| Crystal | Space group | Functional | Result |
|---|---|---|---|
| Sc2Ni2Ag | P4/mbm | r2SCAN | average Sc Bader charge 1.54 e; average Ni Bader charge -1.16 e; average Ag Bader charge -0.77 e |
| monoclinic Ca5YSe6 | C2/m | r²SCAN+rVV10 | ε2^inter(0.5 eV) 0.32; ε2^inter(0.75 eV) 0.09; ε2^inter(1 eV) 0.03; ε2^inter(1.25 eV) 0.06; ε2^inter(1.5 eV) 0.15; ε2^inter(2 eV) 0.19 |
| orthorhombic RhPtAl | Pnma | r2SCAN | principal component of the electric field gradient at the rhodium site -3.22 ×10²¹ V/m²; (Vxx − Vyy)/Vzz at the Rh site 0.46; principal component of the electric field gradient at the aluminum site 1.81 ×10²¹ V/m²; (Vxx − Vyy)/Vzz at the Al site 0.18; magnitude of e²qQ/h at the Al site 6.40 MHz; highest-frequency Al NQR line 1.91 MHz |
| V3W3Cr2 | Immm | r2SCAN | mean atomic volume 13.8 Å³ per atom |
| Bi2AlCrO6 | R3 | r²SCAN+U | largest sphere-integrated spin magnetisation 2.41 μB |
| monoclinic C8H8O6Zn | C2/c | r²SCAN+rVV10 | G 9.6 GPa; Young's modulus 25.9 GPa; lateral contraction ratio ν 0.35; mass density 2.09 g/cm³; incompressibility K 28.1 GPa; universal anisotropy index (5G_V/GR + KV/KR − 6) 2.4 |
| monoclinic Pr2(C2O4)3·6H2O | P21/c | r²SCAN+rVV10 | number of electrons in occupied 5d states per Pr atom 1.1; occupied Pr 5d band centre relative to the VBM -3.64 eV; number of electrons in occupied 1s states per H atom 0.4; occupied H 1s band centre relative to the VBM -6.61 eV; number of electrons in occupied 2p states per C atom 1.9; occupied C 2p band centre relative to the VBM -6.16 eV |
| Rb2NaZrCl6 | Fm-3m | r²SCAN+rVV10 | local magnetic moment on Zr 0.55 μB |
| trigonal BaNpTcO6 | P312 | r2SCAN | ΔEf -2.69 eV atom⁻¹ |
| monoclinic Sr3LaCr2Mo2O12 | Pm | r²SCAN+U | effective valence band density of states (300 K) 8.4e+19 cm⁻³; separation of the two highest valence bands in the VBM spin channel 0.01 eV; energy distance to the opposite-spin VBM 0.80 eV |
| monoclinic Sc3SnTe2 | C2/m | r²SCAN+rVV10 | spectral reflectance R(λ) at 450 nm 37 %; spectral reflectance R(λ) at 550 nm 38 %; spectral reflectance R(λ) at 633 nm 42 %; spectral reflectance R(λ) at 650 nm 43 % |
| tetragonal La2Pd4PtGe3 | P-4m2 | r2SCAN | orbital-resolved DOS at EF for La 5d (eV⁻¹ per La atom) 0.62; orbital-resolved DOS at EF for La 4f (eV⁻¹ per La atom) 0.093; orbital-resolved DOS at EF for Pd 4d (eV⁻¹ per Pd atom) 0.30; orbital-resolved DOS at EF for Pt 5d (eV⁻¹ per Pt atom) 0.41; orbital-resolved DOS at EF for Ge 4s (eV⁻¹ per Ge atom) 0.049; orbital-resolved DOS at EF for Ge 4p (eV⁻¹ per Ge atom) 0.61 |
| tetragonal YSc2Al | P4/mmm | r2SCAN | volume-normalized absorption cross section of a small nanosphere in water (400–700 nm) 24 μm²/μm³; volume-normalized absorption cross section of a small nanosphere in water (700–1350 nm) 4.5 μm²/μm³ |
| hexagonal Rh3Sn | P63/mmc | r2SCAN | unscreened Drude plasma frequency ħω_p 4.10 eV; lowest unscreened intraband plasma energy over electric-field directions 3.45 eV; energy of the lowest plasmon mode 18.89 eV; localized surface plasmon resonance quality factor −ε1/ε2 at 633 nm 0.15; solar absorptivity of the opaque material 35 %; T_lum (film thickness 10 nm) 15 % |
| cubic ScAuZn2 | F-43m | r2SCAN | volume-normalized absorption cross section of a small nanosphere in water (400–700 nm) 18 μm²/μm³; volume-normalized absorption cross section of a small nanosphere in water (700–1350 nm) 4.3 μm²/μm³ |
| monoclinic Ca3MgNi | C2/m | r2SCAN | first-neighbor distance r(Ni–Ni) 2.29 Å; nearest-neighbour bond length d(Ca–Ni) 2.84 Å; first-neighbor distance r(Mg–Mg) 3.36 Å; nearest-neighbour bond length d(Ca–Mg) 3.44 Å |